Calculations on an In atom (neighbours O at 2.07, 2.10, 2.12, 2.25 and 2.29 Å; nearest metal Ga at 2.92 Å; 3.22 Å from the defect) at interstitial H (charge 0; as H on metal; nearest metals In at 2.3 Å, Ga at 3.1 Å, In at 3.1 Å, Zn at 3.2 Å and In at 3.2 Å) in a-InGaZnO4 at a low density of 5.24 g/cm³ with DFT (r2SCAN) (remark: a learned potential made the glass; this method's Ga and In couplings were 30 to 70% too small in two measured radicals; the isotropic part lacks core polarization; this form is never the stable one in HSE06) yield an isotropic hyperfine parameter a for In-115 of -20.5 MHz, an A_min(¹¹⁵In) (hyperfine principal value of smallest magnitude) of -20.0 MHz, a ¹¹⁵In hyperfine interaction along the principal axis of second-strongest coupling of -20.3 MHz and a principal value of A(¹¹⁵In) with the largest magnitude of -21.2 MHz.